1. Rb2CePaTe4 [P2/m]: r2SCAN+rVV10 Rb 4p orbital occupancy per atom 6.0, rubidium 4p band centre (filled states only, Fermi level at zero) -12.66 eV, Ce 5d orbital occupancy per atom 1.8, Ce 4f orbital occupancy per atom 1.3, cerium 4f band centre (filled states only, Fermi level at zero) -0.86 eV, Pa 6d orbital occupancy per atom 2.3
2. orthorhombic TlCm3O6 [Cmc2_1]: DFT-r2SCAN occupation number n_5f per Cm atom 7.1, mean energy of filled Cm 5f states referenced to the top of the valence band -1.16 eV, O 2p orbital occupancy per atom 4.8, VBM-referenced center of mass of the occupied O 2p partial DOS -2.87 eV
3. orthorhombic neodymium cuprate (Nd2CuO4) [Cmce]: r2SCAN+U Nd 5d orbital occupancy per atom 1.3, VBM-referenced center of mass of the occupied Nd 5d partial DOS -3.12 eV, Cu 3d orbital occupancy per atom 9.2, VBM-referenced center of mass of the occupied Cu 3d partial DOS -3.55 eV, O 2p orbital occupancy per atom 5.0, VBM-referenced center of mass of the occupied O 2p partial DOS -2.73 eV
4. MoCuAl2 [Cmmm]: DFT-r2SCAN Mo 4d orbital occupancy per atom 5.6, molybdenum 4d band centre (filled states only, Fermi level at zero) -2.43 eV, Cu 3d orbital occupancy per atom 9.7, copper 3d band centre (filled states only, Fermi level at zero) -3.67 eV, Al 3p orbital occupancy per atom 2.2, aluminum 3p band centre (filled states only, Fermi level at zero) -4.02 eV
5. tetragonal TiMo8 [I4/mmm]: DFT-r2SCAN Ti 3d orbital occupancy per atom 2.8, titanium 3d band centre (filled states only, Fermi level at zero) -1.79 eV, Mo 4d orbital occupancy per atom 5.2, molybdenum 4d band centre (filled states only, Fermi level at zero) -2.70 eV
6. orthorhombic SrLa2H8 [Immm]: DFT-r2SCAN La 5d orbital occupancy per atom 1.9, VBM-referenced center of mass of the occupied La 5d partial DOS -2.74 eV, La 4f orbital occupancy per atom 0.2, VBM-referenced center of mass of the occupied La 4f partial DOS -1.66 eV, H 1s orbital occupancy per atom 1.2, VBM-referenced center of mass of the occupied H 1s partial DOS -2.57 eV
7. tetragonal CrRu4Ga3 [I4/mmm]: DFT-r2SCAN Ga 4p orbital occupancy per atom 2.1, gallium 4p band centre (filled states only, Fermi level at zero) -3.76 eV
8. orthorhombic La3Ir2Cu2Ge4 [Immm]: DFT-r2SCAN La 5d orbital occupancy per atom 2.2, lanthanum 5d band centre (filled states only, Fermi level at zero) -2.47 eV, La 4f orbital occupancy per atom 0.2, lanthanum 4f band centre (filled states only, Fermi level at zero) -1.95 eV, Ir 5d orbital occupancy per atom 8.0, iridium 5d band centre (filled states only, Fermi level at zero) -3.17 eV
9. tetragonal La2ScAu3Ga4 [P-4m2]: DFT-r2SCAN Au 5d orbital occupancy per atom 9.5, gold 5d band centre (filled states only, Fermi level at zero) -5.12 eV, Ga 4s orbital occupancy per atom 1.2, gallium 4s band centre (filled states only, Fermi level at zero) -6.30 eV, Ga 4p orbital occupancy per atom 2.4, gallium 4p band centre (filled states only, Fermi level at zero) -2.52 eV
10. monoclinic TlAlP4O12 [C2/m]: DFT-r2SCAN Tl 6s orbital occupancy per atom 1.9, VBM-referenced center of mass of the occupied Tl 6s partial DOS -1.41 eV, Tl 6p orbital occupancy per atom 0.4, VBM-referenced center of mass of the occupied Tl 6p partial DOS -3.12 eV, Al 3p orbital occupancy per atom 0.8, VBM-referenced center of mass of the occupied Al 3p partial DOS -6.04 eV
11. hexagonal Y6NiIn2 [P-62m]: DFT-r2SCAN Y 4d orbital occupancy per atom 2.0, yttrium 4d band centre (filled states only, Fermi level at zero) -1.30 eV, Ni 3d orbital occupancy per atom 8.8, nickel 3d band centre (filled states only, Fermi level at zero) -1.90 eV, In 5s orbital occupancy per atom 1.2, indium 5s band centre (filled states only, Fermi level at zero) -5.52 eV
12. monoclinic LiBiAs2O7 [C2]: DFT-r2SCAN Bi 6s orbital occupancy per atom 1.8, VBM-referenced center of mass of the occupied Bi 6s partial DOS -7.95 eV, Bi 6p orbital occupancy per atom 1.2, VBM-referenced center of mass of the occupied Bi 6p partial DOS -4.28 eV, As 4s orbital occupancy per atom 0.5, VBM-referenced center of mass of the occupied As 4s partial DOS -9.04 eV
13. cubic CoTeSe [P2_13]: DFT-r2SCAN Co 3d orbital occupancy per atom 7.9, cobalt 3d band centre (filled states only, Fermi level at zero) -2.00 eV, Te 5s orbital occupancy per atom 1.9, tellurium 5s band centre (filled states only, Fermi level at zero) -12.14 eV, Te 5p orbital occupancy per atom 4.0, tellurium 5p band centre (filled states only, Fermi level at zero) -4.22 eV
14. cubic Nb6MnIn [Pm-3]: DFT-r2SCAN In 5p orbital occupancy per atom 2.4, indium 5p band centre (filled states only, Fermi level at zero) -2.76 eV
15. MnTi2Te6 [C2/m]: r2SCAN+rVV10 Te 5p orbital occupancy per atom 4.4, tellurium 5p band centre (filled states only, Fermi level at zero) -2.79 eV
16. monoclinic thallium gallium diselenide: r2SCAN+rVV10 Se 4p orbital occupancy per atom 4.5, VBM-referenced center of mass of the occupied Se 4p partial DOS -2.46 eV
17. rhombohedral Sc8CP3Se4 [R-3m]: DFT-r2SCAN Sc 3d orbital occupancy per atom 1.8, scandium 3d band centre (filled states only, Fermi level at zero) -3.29 eV, C 2p orbital occupancy per atom 3.6, carbon 2p band centre (filled states only, Fermi level at zero) -2.54 eV, P 3p orbital occupancy per atom 4.1, phosphorus 3p band centre (filled states only, Fermi level at zero) -3.49 eV
18. monoclinic Ag2PdF7 [C2/c]: DFT-r2SCAN Ag 4d orbital occupancy per atom 9.6, VBM-referenced center of mass of the occupied Ag 4d partial DOS -1.80 eV, Pd 4d orbital occupancy per atom 7.6, VBM-referenced center of mass of the occupied Pd 4d partial DOS -4.13 eV, F 2p orbital occupancy per atom 5.6, VBM-referenced center of mass of the occupied F 2p partial DOS -3.64 eV
19. cubic antiperovskite copper palladium nitride: DFT-r2SCAN Pd 4d orbital occupancy per atom 9.7, palladium 4d band centre (filled states only, Fermi level at zero) -2.63 eV, Cu 3d orbital occupancy per atom 9.6, copper 3d band centre (filled states only, Fermi level at zero) -3.50 eV, N 2p orbital occupancy per atom 4.5, nitrogen 2p band centre (filled states only, Fermi level at zero) -6.24 eV
20. monoclinic Lu2NiMnO6 [P2_1/c]: r2SCAN+U Mn 3d orbital occupancy per atom 4.8, VBM-referenced center of mass of the occupied Mn 3d partial DOS -4.01 eV, O 2p orbital occupancy per atom 5.0, VBM-referenced center of mass of the occupied O 2p partial DOS -2.78 eV
21. Ni7AlAs2Te2 [I4/mmm]: DFT-r2SCAN As 4p orbital occupancy per atom 3.7, arsenic 4p band centre (filled states only, Fermi level at zero) -3.81 eV, Te 5s orbital occupancy per atom 1.9, tellurium 5s band centre (filled states only, Fermi level at zero) -12.05 eV, Te 5p orbital occupancy per atom 4.2, tellurium 5p band centre (filled states only, Fermi level at zero) -4.12 eV
22. monoclinic C12H11NO3S2 [P2_1]: r2SCAN+rVV10 C 2p orbital occupancy per atom 2.7, VBM-referenced center of mass of the occupied C 2p partial DOS -5.19 eV, H 1s orbital occupancy per atom 0.7, VBM-referenced center of mass of the occupied H 1s partial DOS -5.70 eV, O 2p orbital occupancy per atom 4.2, VBM-referenced center of mass of the occupied O 2p partial DOS -5.43 eV
23. monoclinic AgHg2InS4 [Cm]: r2SCAN+rVV10 In 5p orbital occupancy per atom 1.5, S 3p orbital occupancy per atom 4.9, sulfur 3p band centre (filled states only, Fermi level at zero) -3.21 eV
24. monoclinic K2NaInCl4 [P2/m]: r2SCAN+rVV10 K 3p orbital occupancy per atom 6.0, VBM-referenced center of mass of the occupied K 3p partial DOS -12.93 eV, In 5s orbital occupancy per atom 1.9, VBM-referenced center of mass of the occupied In 5s partial DOS -2.06 eV, In 5p orbital occupancy per atom 0.8, Cl 3p orbital occupancy per atom 5.7